Task: estimate the PBE+rVV10L result for WHfSi4 (Amm2) (remark: doubtful: it includes the strain energy of another functional's geometry).
Answer: formation energy per atom -0.2 eV per atom

Task: estimate the SevenNet-0 (machine-learned potential) result for Ge3As4 (Fd-3m).
Answer: Voigt–Reuss–Hill shear modulus 3.79 GPa, aggregate Young's modulus Y (VRH) 11.16 GPa, elastic stiffness coefficient c11 66.13 GPa, elastic stiffness coefficient c12 65.70 GPa and elastic stiffness coefficient c44 11.63 GPa

Q: What does r2SCAN give for Cd2GeSiO6 (R3) (+0.8% uniaxial deformation along [0001])?
A: The unit-cell edge length a is 4.991 Å, the unit cell dimension c is 15.13 Å, the D_calc is 6.434 g/cm³, the nearest-neighbor distance averaged over all atoms is 1.892 Å, the smallest first-neighbour distance of cadmium is 2.186 Å and the longest Cd bond length in the first coordination shell is 2.191 Å.

Task: estimate the PBE0@PBE result for GaAlBaO3H2 (P-62c).
Answer: computed lowest direct bandgap 4.892 eV

Q: What does HSE06 give for GaCuAsCl (R3m)?
A: The computed energy band gap is 0.0 eV.

Q: What does r2SCAN give for Zn2CdMgS4 (P3m1) (P3m1 ordering, 20% unlike pairs)?
A: The unit-cell edge length a is 3.933 Å, the unit cell dimension c is 12.97 Å, the D_calc is 3.781 g/cm³ and the nearest-neighbor distance averaged over all atoms is 2.385 Å.

Task: estimate the RPBE result for YScN2 (P4/mmm).
Answer: elastic stiffness coefficient c44 138.2 GPa

Q: What does PET-OMat-S (machine-learned potential) give for B7N2P3As2 (Imm2)?
A: The V/N is 11 Å³ per atom.

Task: estimate the mBJ result for MgSnO2 (P4mm).
Answer: conduction-band effective mass 0.57 m0

Q: What does r2SCAN give for In7Cu2Ag2Au (P2)?
A: The computed energy band gap is 0.0 eV.

Task: estimate the PBEsol result for manganese telluride (P6_3/mmc) (-2% uniaxial deformation along [11-20]) (remark: not the ground state; doubtful).
Answer: mean density of states in a window of roughly ±0.2 eV centred on E_F 1.016 states/eV per atom, Fermi velocity averaged over the Fermi surface 3.323 10⁵ m/s and near-E_F spin polarization -34.88 %

Q: What does r2SCAN give for Hf2SrBaO6 (P4/mmm)?
A: The bulk modulus B is 178 GPa.

Task: estimate the PBE result for Tb3Mn8Sn4 (P63mc).
Answer: formation energy per atom -0.2 eV per atom

Q: What does LDA+SOC give for Ta2HfC2Si (P3m1)?
A: The mean density of states in a window of roughly ±0.2 eV centred on E_F is 0.424 states/eV per atom.

Q: What does PBE give for CuCo (C2/m) (-0.8% uniaxial deformation along [100]) (remark: doubtful: the average over energy may be far from the value at the Fermi level itself, and can even change the other way)?
A: The mean density of states in a window of roughly ±0.2 eV centred on E_F is 0.956 states/eV per atom, the Fermi velocity averaged over the Fermi surface is 2.665 10⁵ m/s and the near-E_F spin polarization is -63.59 %.

Q: What does GFN1-xTB (tight binding) give for Al4P3N (P-43m)?
A: The Vickers hardness predicted by an empirical model is 5.555 GPa, the v_L (polycrystal) is 7.259 km s⁻¹, the aggregate shear-wave velocity V_S is 3.976 km s⁻¹ and the Debye temperature (elastic) is 493.2 K.